DFT-HSE06 run on ordered Hf₀.₅Zr₀.₅O₂ (space group Pc), La substitutional on Zr adjacent to an Y substitutional on Hf, polar orthorhombic phase, Hf and Zr in alternate (001) planes, charge -1, spin 1/2, about C1 symmetry, nucleus: O with 1 O at 2.08 Å, 2 Hf at 2.19 to 2.34 Å and 2 Zr at 2.21 to 2.27 Å, 2.08 Å from the atom with the most spin (remark: this charge is never the stable one) finished: net p spin on the atom (in its PAW sphere) = 0.340 electrons
HSE06 on r2SCAN geometries run on amorphous Ga-Zn oxide (Ga:Zn = 1:2), Zn atom (bonded to 3 O; to 4 O without the defect; 2.07 Å from the defect) at an O vacancy (charge 0; the missing O was bonded to 1 Ga and 2 Zn; nearest metals Ga at 1.5 Å, Zn at 1.5 Å, Zn at 2.1 Å, Ga at 3.2 Å and Zn at 3.4 Å) (remark: such values missed their lab check; a learned potential made the glass) finished: quadrupole coupling C_Q of ⁶⁷Zn = 26.4 MHz
DD-RSH-CAM run on stibnite Sb2S3 (space group Pnma), interstitial Ar (remark: the guest may have taken a host atom's site; this charge state isn't settled) finished: distance from the Ar atom to its nearest neighbour, S (charge +2) = 3.12 Å
r2SCAN ΔSCF on r2SCAN+rVV10 geometries run on hydroxylated hexagonal La2O3(0001), with 10.0 OH per nm², S atom (in SH; bonded to H, and to 2 La of the surface; accepting an H bond from O) of the adsorbed product of the step OH* + H2S → SH* + H2O, coverage 0.83 per nm² (remark: not checked against measurements; one of several forms of this termination; the surface is metastable, as it has a lower form; the product may have lower forms) finished: initial-state part of the S 2p3/2 shift (relative to S bonded to 2 H in gaseous H2S) = -2.47 eV
r2SCAN+rVV10 run on clean Ge(100)-p(2×2) with buckled dimers, surface Ge atom (bonded to 3 Ge, and to Zr of the adsorbate; 0.4 Å below the adsorbate-free surface's top heavy atom; one of 2 alike) beside the adsorbed product of the step ZrCl4 → ZrCl3* + Cl*, surface coverage 0.78 nm⁻² (remark: the product may have lower forms) finished: shortest bond length Ge-Ge = 2.42 Å, longest bond length Ge-Ge = 2.51 Å, bond length Ge-Zr (to the adsorbate) = 2.72 Å
DFT-HSE06 run on monoclinic HfO2 (space group P21/c), Al on Hf's site next to interstitial Cu, charge +3, spin 1/2, about C1 symmetry, nucleus: Al with 6 O at 1.85 to 2.18 Å and 1 Cu at 2.53 Å, part of the defect, 2.96 Å from the atom with the most spin (remark: the isotropic part lacks core polarization) finished: isotropic ²⁷Al hyperfine coupling a = -0.95 MHz, axial ²⁷Al hyperfine coupling b (A∥ = a + 2b) = 0.55 MHz
DFT-PBEsol run on adsorbed Mn monomer on Cu(111) stretched biaxially by 3% (remark: not checked against measurements) finished: hopping diffusion barrier in the easiest direction = 0.030 eV
DD-r2SCAN run on wurtzite aluminum nitride (space group P6₃mc), Mg substitutional on Al adjacent to a vacancy on the Al sublattice, M_tot = 2 μ_B at q = -2, M_tot = 1 μ_B at q = -3 (remark: the pair isn't bound at some charges; such values missed their lab check) finished: relaxation energy (charge -2, from the geometry of charge -3) = 0.80 eV, Huang Rhys factor (charge -2, from the geometry of charge -3) = 12, effective phonon energy (charge -2, along the -2/-3 configuration coordinate) = 58 meV, relaxation energy (charge -3, from the geometry of charge -2) = 0.86 eV, Huang Rhys factor (charge -3, from the geometry of charge -2) = 12, effective phonon energy (charge -3, along the -2/-3 configuration coordinate) = 62 meV
DFT-r2SCAN run on amorphous GaZnO_x (Ga/Zn = 5/1), O atom (bonded to 3 Ga; 2.63 Å from the defect) at interstitial H (charge -1; as H on metal; nearest metals Ga at 1.6 Å, Ga at 2.3 Å, Ga at 2.6 Å, Ga at 3.0 Å and Ga at 3.2 Å) (remark: such values missed their lab check; a learned potential made the glass; usually not the lowest form at this charge) finished: quadrupole coupling C_Q of ¹⁷O = 6.11 MHz, field-gradient asymmetry η = 0.22
DFT-r2SCAN run on interstitial H near the SiO₂/Si(001) interface, d = 1.2 Å into Si from interface 1, 2-fold Si coordination for q = +1, 1-fold for q = -1 (remark: one site in one model; shallow levels aren't counted) finished: stable charge with the Fermi level at the VBM of Si = 1 e, stable charge with the Fermi level at the CBM of Si = -1 e
r2SCAN+rVV10 run on alpha-cristobalite SiO₂ (101) surface, single silanol coverage 4.9 /nm², reaction O-InEt2* + O3 → O-InEt(OOOEt)* (oxidant's insertion; following O-H* + InEt3 → O-InEt2* + C2H6; the grafted In is bonded to one O and one OH of the surface), 1.63 nm² supercell (remark: not checked against measurements; an electron probably moves on adsorption; its electronic state is in doubt; one determinant describes ozone poorly; the surface has already gained unpaired spins) finished: activation barrier (from the adsorbed state) = 0.16 eV
LAK on r2SCAN geometries run on amorphous GaZnO_x (Ga/Zn = 2/1), O atom (bonded to 2 Ga and 1 Zn at 1.84 to 2.04 Å), quenched, defect-free, sample ID 4 (remark: such values missed their lab check; a learned potential made the glass) finished: quadrupole coupling C_Q of ¹⁷O = 4.73 MHz
RPBE//rev-vdW-DF2 run on elementary step Ta(CH₃)₃Cl₂* → Ta(CH₃)₃Cl* + Cl* on Al₃Ta(110) (Al termination) with CH₃ pre-adsorbed at 7.2 per nm², supercell area of 1.4 nm² (remark: the layer has a lower arrangement that the search missed; only an estimate, as no saddle converged; it binds differently on the clean surface) finished: energy of the transition state less that on the clean surface, both relative to the gas = 2.34 eV
harmonic transition-state theory on rev-vdW-DF2 run on the reaction Mo((CH3)3CN)2(N(CH3)2)2* → Mo((CH3)3CN)(N(CH3)2)2* + (CH3)3CN* on Si-terminated tetragonal MoSi2(112) precovered with 4.8 Cl per nm², 1.65 nm² cell (remark: this method missed its lab check on clean surfaces' barriers; the surface itself rearranges; the layer rearranges into a higher form than its reference, and a lower one may exist; only an estimate, as no saddle converged; may be too fast, as any rise to the separated fragments isn't counted) finished: log10 of the forward rate constant in s⁻¹ (200 °C) = -14.6, log10 of the forward rate constant in s⁻¹ (300 °C) = -10.0, log10 of the forward rate constant in s⁻¹ (400 °C) = -6.9, log10 of the reaction probability per collision from the gas (300 °C, if the layer doesn't block it) = -21.4
harmonic transition-state theory on rev-vdW-DF2 run on reaction Ni(CO)₄* → Ni(CO)₃* + CO* on Al/Ni-terminated NiAl(110) precovered with 2.1 CH₃CH(CH₂)CH₃ per nm², supercell area of 0.94 nm² (remark: this method missed its lab check on clean surfaces' barriers; an adsorbed state may be short-lived; no saddle, as the path falls straight to the products; may be too fast, as any rise to the separated fragments isn't counted) finished: log10 of the forward rate constant in s⁻¹ (200 °C) = 13.0, log10 of the forward rate constant in s⁻¹ (300 °C) = 13.1, log10 of the forward rate constant in s⁻¹ (400 °C) = 13.1
LAK on r2SCAN geometries run on MgZnO₂ in space group Pmc2₁ doped to 1.3×10²¹ cm⁻³ with Nb on the Mg sublattice (6.25% of sites), chemically ordered alloy, periodic neutral impurities, r2SCAN lattice of the undoped host, spin-orbit coupling neglected (remark: the same calculation in HSE06 missed its lab check) finished: Fermi level above the valence band edge = 3.922 eV, rise of the absorption edge = 1.075 eV, optical effective mass of the electrons = 0.515 m_e, unscreened plasma energy = 1.88 eV